DFT results

Within r2SCAN with spin–orbit coupling, Sc3Co2Ni [P4/mmm] is found to have a m_orb(Co) for M ∥ c of 0.038 μB, a m_orb(Ni) for M ∥ c of 0.009 μB, an orbital moment per Co atom (M ∥ a) of 0.039 μB and an orbital moment per Ni atom (M ∥ a) of 0.016 μB.
SrLa5P6 [C2/m] was studied in r2SCAN+rVV10, where its mean atoms-in-molecules (AIM) basin volume for Sr equals 19.2 Å3, its mean atoms-in-molecules (AIM) basin volume for La equals 22.5 Å3 and its mean atoms-in-molecules (AIM) basin volume for P equals 33.9 Å3.
Within DFT-r2SCAN, Ti3Ni2Au [P-3m1] is found to have a number of electrons in occupied 3d states per Ti atom of 3.0, a centroid of the occupied Ti 3d PDOS (EF = 0) of -1.85 eV, a number of electrons in occupied 3d states per Ni atom of 8.8, a centroid of the occupied Ni 3d PDOS (EF = 0) of -2.26 eV, a number of electrons in occupied 5d states per Au atom of 9.5 and a centroid of the occupied Au 5d PDOS (EF = 0) of -5.72 eV.
V3BO6 [Pnma] was studied in r2SCAN+U, where its magnetic moment per atom equals 0.60 μB/atom.
Ca2ZnO3 [Immm] was studied in DFT-r2SCAN, where its average partial charge on calcium by Bader partitioning equals 1.52 e, its average partial charge on zinc by Bader partitioning equals 1.25 e and its average partial charge on oxygen by Bader partitioning equals -1.43 e.
Within DFT-HSE06, Rb3Np3TiS8 [R-3m] is found to have a computed direct band gap of 0.42 eV.
Within r2SCAN+rVV10, C6H18CaN2O7 [C2/c] is found to have an electron effective mass along [100] of 2.2 m_0, a b-axis electron effective mass of 14 m_0 and an effective electron mass along c* of 24 m_0.
C12H8CuMo3N4O11 [P-1] was studied in r2SCAN+rVV10, where its ΔE to next VB (same spin) equals 0.25 eV.
Y3Au3Sb4 [I-43d] was studied in DFT-r2SCAN, where its band gap pressure coefficient equals 0.0 meV/GPa, its computed band gap volume deformation potential equals 0.00 eV, its computed volume deformation potential of the minimum direct band gap equals -1.30 eV and its inverse volume compressibility equals 86.2 GPa.
Within DFT-r2SCAN, Rb3TaBr2F6 [C2/m] is found to have a minimum tantalum–fluorine bond distance d_min of 1.90 Å, a minimum rubidium–fluorine bond distance d_min of 2.94 Å and a minimum rubidium–bromine bond distance d_min of 3.28 Å.
CuTeSeCl [P2_1/c] was studied in r2SCAN+rVV10, where its bulk/shear modulus ratio equals 1.86, its longitudinal sound velocity equals 2.81 km s⁻¹, its shear-wave speed cs equals 1.57 km s⁻¹, its Debye velocity equals 1.75 km s⁻¹, its Debye temperature TD equals 178 K and its minimum lattice thermal conductivity equals 0.39 W m⁻¹ K⁻¹.
Within r2SCAN+U, Y5W2O12 [C2/m] is found to have a bulk/shear modulus ratio of 2.19, a longitudinal sound velocity of 6.48 km s⁻¹, a shear-wave speed cs of 3.45 km s⁻¹, a Debye velocity of 3.86 km s⁻¹, a Debye temperature TD of 485 K and a minimum lattice thermal conductivity of 1.3 W m⁻¹ K⁻¹.
Within DFT-r2SCAN, Y4Ir2Ag [R-3m] is found to have an interband contribution to ε2 at 3 eV of 9.6 and an interband contribution to ε2 at 5 eV of 10.
Within DFT-r2SCAN, Ba4SrCa4 [I4/mmm] is found to have a magnetic moment per atom of 0.00 μB/atom.
Within r2SCAN+U, Sr5MnFe4O10 [Cmmm] is found to have a computed energy gap of 0.00 eV.
Y6CTe3Se2 [C2/m] was studied in r2SCAN+rVV10, where its absorptive part ε2 of the interband dielectric function averaged from 800 to 2500 nm equals 10.
Fe4PtAl5 [P4/mmm] was studied in DFT-r2SCAN, where its atomic volume equals 12.7 Å³/atom.
Within DFT-r2SCAN, Hf2Pd3 [Cmcm] is found to have a minimum hafnium–palladium bond distance d_min of 2.73 Å.
Sr5Al6 [P-6m2] was studied in DFT-r2SCAN, where its B0 equals 36 GPa.
Ag3Ni3PdO8 [C2/m] was studied in r2SCAN+U, where its number of electrons in occupied 4d states per Ag atom equals 9.7, its centroid of the occupied Ag 4d PDOS (EF = 0) equals -3.49 eV, its number of electrons in occupied 3d states per Ni atom equals 8.1, its centroid of the occupied Ni 3d PDOS (EF = 0) equals -3.67 eV, its number of electrons in occupied 4d states per Pd atom equals 7.8 and its centroid of the occupied Pd 4d PDOS (EF = 0) equals -4.40 eV.
Within DFT-r2SCAN, Na2UTiN4 [P2/m] is found to have a me* (DOS) of 1.8 m_0, an effective density of states for electrons at room temperature of 6.2e+19 cm⁻³, an energy distance from the lowest conduction band to the next of 0.60 eV, a mh of 1.1 m_0, a m*_DOS,h of 1.4 m_0 and a VB effective density of states at room temperature of 4e+19 cm⁻³.
Within DFT-r2SCAN, TiW [Amm2] is found to have an absorption cross section per unit volume of a small sphere in water from 400 to 700 nm of 14 μm²/μm³ and an absorption cross section per unit volume of a small sphere in water from 700 to 1350 nm of 4.5 μm²/μm³.
Within r2SCAN+rVV10, NiHfSnS3 [Cmcm] is found to have a number of electrons in occupied 3p states per S atom of 4.6 and a VBM-referenced center of mass of the occupied S 3p partial DOS of -4.38 eV.
K4Pu3ZrSe8 [R-3m] was studied in r2SCAN+rVV10, where its plasma frequency equals 0.65 eV, its vF,rms equals 0.89 ×10⁵ m/s, its interconnect figure of merit ρλ equals 133 ×10⁻¹⁶ Ω m², its minimum plasma frequency equals 0.38 eV, its largest principal plasma frequency equals 0.74 eV and its ρλ product along the best axis equals 100 ×10⁻¹⁶ Ω m².
Within r2SCAN shifted to the HSE06 gap, Sr2Ga2F10·H2O [Cmce] is found to have a long-wavelength index of refraction of 1.47, a high-frequency dielectric constant of 2.15, a n(589 nm) of 1.47, a long-wavelength birefringence of 0.019, a Δn(589 nm) of 0.019 and a V-number of 110.
Within DFT-r2SCAN, Sr2Pd2Ge [C2/c] is found to have a Sr 4d partial density of states at the Fermi level per eV per Sr atom of 0.46, a Pd 4d partial density of states at the Fermi level per eV per Pd atom of 0.29, a Ge 4s partial density of states at the Fermi level per eV per Ge atom of 0.035 and a Ge 4p partial density of states at the Fermi level per eV per Ge atom of 0.92.
Nd2US5 [Pnma] was studied in DFT-r2SCAN, where its number of electrons in occupied 5d states per Nd atom equals 1.8, its number of electrons in occupied 6d states per U atom equals 2.4, its number of electrons in occupied 5f states per U atom equals 2.8, its VBM-referenced center of mass of the occupied U 5f partial DOS equals -1.02 eV, its number of electrons in occupied 3p states per S atom equals 4.6 and its VBM-referenced center of mass of the occupied S 3p partial DOS equals -3.18 eV.
CuSbAsTe [R-3m] was studied in r2SCAN+rVV10, where its number of electrons in occupied 4s states per As atom equals 1.8, its centroid of the occupied As 4s PDOS (EF = 0) equals -10.68 eV, its number of electrons in occupied 4p states per As atom equals 3.4, its centroid of the occupied As 4p PDOS (EF = 0) equals -3.12 eV, its number of electrons in occupied 5s states per Te atom equals 1.9 and its centroid of the occupied Te 5s PDOS (EF = 0) equals -11.53 eV.
Within r2SCAN shifted to the HSE06 gap, RhF3 [Pnma] is found to have a direct absorption edge (α = 1 μm⁻¹) of 3.13 eV, a computed absorption edge offset above Eg of 0.14 eV, a direct absorption edge (α = 10 μm⁻¹) of 3.56 eV, a direct-transition absorption coefficient α(589 nm) of 0.00 per μm and an ideal solar cell efficiency for a 0.5 μm thick absorber with direct absorption only of 3.1 %.
Within DFT-r2SCAN, SrPt [P63/mmc] is found to have a bare intraband plasma frequency ħω_p of 3.44 eV, a smallest eigenvalue of the unscreened plasma frequency tensor of 2.36 eV, a lowest plasmon excitation energy of 7.99 eV, a solar energy absorption of an opaque layer of 56 %, a daylight transmittance of a 10 nm film of 60 % and a spectral width of the hyperbolic regime of 0.00 eV.
SmGa2 [P6/mmm] was studied in DFT-r2SCAN, where its reflectance at 450 nm equals 44 %, its reflectance at 550 nm equals 46 %, its reflectance at 633 nm equals 39 % and its reflectance at 650 nm equals 43 %.
Hf2CuGe4 [Cmcm] was studied in DFT-r2SCAN, where its Hf 5d partial density of states at the Fermi level per eV per Hf atom equals 0.44, its Cu 3d partial density of states at the Fermi level per eV per Cu atom equals 0.11, its Ge 4s partial density of states at the Fermi level per eV per Ge atom equals 0.017 and its Ge 4p partial density of states at the Fermi level per eV per Ge atom equals 0.17.